PET-OMat-S (machine-learned potential) run on Li1 S2 Tm1 (space group R3̄m) finished: second-order elastic constant C44 = 18.77 GPa, VRH Poisson's ratio = 0.255, aggregate compressional wave velocity VP = 4.208 km s⁻¹, polycrystalline transverse sound velocity = 2.413 km s⁻¹, Debye temperature from elastic constants = 295.0 K
PET-OMat-S (machine-learned potential) run on Cr4 Nb5 W1 (space group P4/mmm) finished: second-order elastic constant C44 = 23.03 GPa, VRH Poisson's ratio = 0.404, aggregate compressional wave velocity VP = 5.307 km s⁻¹, polycrystalline transverse sound velocity = 2.127 km s⁻¹, Debye temperature from elastic constants = 288.1 K
MACE-MPA-0+D3(BJ) (machine-learned potential) run on Bi2 O6 Sn1 Zr1 (space group R3) finished: second-order elastic constant C44 = 15.07 GPa, VRH Poisson's ratio = 0.425, aggregate compressional wave velocity VP = 3.340 km s⁻¹, polycrystalline transverse sound velocity = 1.207 km s⁻¹, Debye temperature from elastic constants = 163.5 K
PET-MAD-S 1.6 (machine-learned potential) run on In1 La2 Pt4 Si3 (space group P4̄m2) finished: second-order elastic constant C44 = 51.09 GPa, VRH Poisson's ratio = 0.373, aggregate compressional wave velocity VP = 3.899 km s⁻¹, polycrystalline transverse sound velocity = 1.757 km s⁻¹, Debye temperature from elastic constants = 220.1 K
PET-OMat-S (machine-learned potential) run on SrMgGa4 (space group P-6m2) finished: second-order elastic constant C44 = 23.41 GPa, VRH Poisson's ratio = 0.333, aggregate compressional wave velocity VP = 3.210 km s⁻¹, polycrystalline transverse sound velocity = 1.605 km s⁻¹, Debye temperature from elastic constants = 191.8 K
DFT (r2SCAN) run on Al5 As4 Bi3 Ga2 (space group R3m) finished: second-order elastic constant C44 = 29.25 GPa, VRH Poisson's ratio = 0.257, aggregate compressional wave velocity VP = 4.377 km s⁻¹, polycrystalline transverse sound velocity = 2.504 km s⁻¹, Debye temperature from elastic constants = 277.5 K
PET-OMat-S (machine-learned potential) run on Co2 Hf3 Mn1 (space group P3̄m1) finished: second-order elastic constant C44 = 78.06 GPa, VRH Poisson's ratio = 0.305, aggregate compressional wave velocity VP = 4.452 km s⁻¹, polycrystalline transverse sound velocity = 2.358 km s⁻¹, Debye temperature from elastic constants = 313.9 K
SevenNet-l3i5 (machine-learned potential) run on Sc3SnO2 (space group P63/mmc), on the lattice of Sc3SnN2 finished: second-order elastic constant C44 = 72.69 GPa, VRH Poisson's ratio = 0.295, aggregate compressional wave velocity VP = 6.425 km s⁻¹, polycrystalline transverse sound velocity = 3.464 km s⁻¹, Debye temperature from elastic constants = 460.8 K
DFT-PBEsol run on Zn2Hg2STe3 (space group P3m1) finished: second-order elastic constant C44 = 13.72 GPa, VRH Poisson's ratio = 0.343, aggregate compressional wave velocity VP = 3.241 km s⁻¹, polycrystalline transverse sound velocity = 1.585 km s⁻¹, Debye temperature from elastic constants = 172.9 K
SevenNet-l3i5 (machine-learned potential) run on Fe1 Ir2 Rh1 (space group I4̄m2) finished: second-order elastic constant C44 = 157.2 GPa, VRH Poisson's ratio = 0.328
PET-OMat-S (machine-learned potential) run on TaVSi3C5 (space group P3m1) finished: second-order elastic constant C44 = 26.59 GPa, VRH Poisson's ratio = 0.345
SevenNet-l3i5 (machine-learned potential) run on BaAgTeF (space group P4/nmm), on the lattice of EuAgTeF finished: second-order elastic constant C44 = 27.25 GPa, VRH Poisson's ratio = 0.360, aggregate compressional wave velocity VP = 3.672 km s⁻¹, polycrystalline transverse sound velocity = 1.716 km s⁻¹, Debye temperature from elastic constants = 203.1 K
SevenNet-0 (machine-learned potential) run on Hf5Ni3 (space group P4/mmm) finished: second-order elastic constant C44 = 18.97 GPa, VRH Poisson's ratio = 0.422, aggregate compressional wave velocity VP = 3.535 km s⁻¹, polycrystalline transverse sound velocity = 1.301 km s⁻¹, Debye temperature from elastic constants = 169.1 K
MACE-MPA-0 (machine-learned potential) run on Al3 Co1 Hf2 (space group P6₃/mmc) finished: second-order elastic constant C44 = 84.14 GPa, VRH Poisson's ratio = 0.260, aggregate compressional wave velocity VP = 5.232 km s⁻¹, polycrystalline transverse sound velocity = 2.979 km s⁻¹, Debye temperature from elastic constants = 389.2 K
DFT-PBEsol run on Al6 Pb5 (space group R3̄c) finished: second-order elastic constant C44 = 16.15 GPa, VRH Poisson's ratio = 0.320, aggregate compressional wave velocity VP = 3.130 km s⁻¹, polycrystalline transverse sound velocity = 1.610 km s⁻¹, Debye temperature from elastic constants = 180.3 K
PET-MAD-S 1.6 (machine-learned potential) run on Ba1 F1 In1 Te2 (space group P4/mmm) finished: second-order elastic constant C44 = 21.04 GPa, VRH Poisson's ratio = 0.269, aggregate compressional wave velocity VP = 3.763 km s⁻¹, polycrystalline transverse sound velocity = 2.117 km s⁻¹, Debye temperature from elastic constants = 226.2 K